Computed values

## ordered Hg<sub>0.5</sub>Zn<sub>0.5</sub>Se<sub>0.75</sub>Te<sub>0.25</sub> (#115)
PBEsol results
elastic stiffness constant C<sub>44</sub>: 20.10 GPa
Poisson's ratio (Voigt–Reuss–Hill average): 0.359
longitudinal sound velocity v<sub>l</sub> (polycrystalline): 3.325 km/s
transverse wave speed c<sub>T</sub> in a polycrystalline solid: 1.559 km/s
θ<sub>D</sub> from the mean sound velocity: 174.8 K

## Zr4SiC2S (P-6m2)
PET-OMat-S (machine-learned potential) results
elastic stiffness constant C<sub>44</sub>: 110.8 GPa
Poisson's ratio (Voigt–Reuss–Hill average): 0.247
longitudinal sound velocity v<sub>l</sub> (polycrystalline): 6.838 km/s
transverse wave speed c<sub>T</sub> in a polycrystalline solid: 3.962 km/s
θ<sub>D</sub> from the mean sound velocity: 520.4 K

## Mg5Sc3 (I4/mmm)
PET-OMAD-S (machine-learned potential) results
elastic stiffness constant C<sub>44</sub>: 46.24 GPa
Poisson's ratio (Voigt–Reuss–Hill average): 0.324
longitudinal sound velocity v<sub>l</sub> (polycrystalline): 5.313 km/s
transverse wave speed c<sub>T</sub> in a polycrystalline solid: 2.709 km/s
θ<sub>D</sub> from the mean sound velocity: 320.4 K

## AgCa<sub>2</sub> (#140)
PET-OMat-S (machine-learned potential) results
elastic stiffness constant C<sub>44</sub>: 11.77 GPa
Poisson's ratio (Voigt–Reuss–Hill average): 0.302
longitudinal sound velocity v<sub>l</sub> (polycrystalline): 3.736 km/s
transverse wave speed c<sub>T</sub> in a polycrystalline solid: 1.992 km/s
θ<sub>D</sub> from the mean sound velocity: 210.0 K

## Pb<sub>2</sub>Fe (#140)
PET-OMat-S (machine-learned potential) results
elastic stiffness constant C<sub>44</sub>: 20.65 GPa
Poisson's ratio (Voigt–Reuss–Hill average): 0.271
longitudinal sound velocity v<sub>l</sub> (polycrystalline): 2.681 km/s
transverse wave speed c<sub>T</sub> in a polycrystalline solid: 1.503 km/s
θ<sub>D</sub> from the mean sound velocity: 176.0 K

## Zn<sub>7</sub>S<sub>2</sub>Se<sub>3</sub>Te<sub>2</sub> (#160)
PET-OMAD-S (machine-learned potential) results
elastic stiffness constant C<sub>44</sub>: 23.37 GPa
Poisson's ratio (Voigt–Reuss–Hill average): 0.304
longitudinal sound velocity v<sub>l</sub> (polycrystalline): 4.292 km/s
transverse wave speed c<sub>T</sub> in a polycrystalline solid: 2.277 km/s
θ<sub>D</sub> from the mean sound velocity: 266.5 K

## In<sub>7</sub>PAs<sub>4</sub>Sb<sub>2</sub> (#160)
PET-MAD-S 1.6 (machine-learned potential) results
elastic stiffness constant C<sub>44</sub>: 21.34 GPa
Poisson's ratio (Voigt–Reuss–Hill average): 0.303
empirically estimated Vickers hardness: 3.584 GPa
longitudinal sound velocity v<sub>l</sub> (polycrystalline): 3.911 km/s
transverse wave speed c<sub>T</sub> in a polycrystalline solid: 2.079 km/s
θ<sub>D</sub> from the mean sound velocity: 223.2 K

## BaCaZn2Al2 (P-3m1)
PET-OMAD-S (machine-learned potential) results
elastic stiffness constant C<sub>44</sub>: 19.77 GPa
Poisson's ratio (Voigt–Reuss–Hill average): 0.238
longitudinal sound velocity v<sub>l</sub> (polycrystalline): 4.333 km/s
transverse wave speed c<sub>T</sub> in a polycrystalline solid: 2.542 km/s
θ<sub>D</sub> from the mean sound velocity: 289.6 K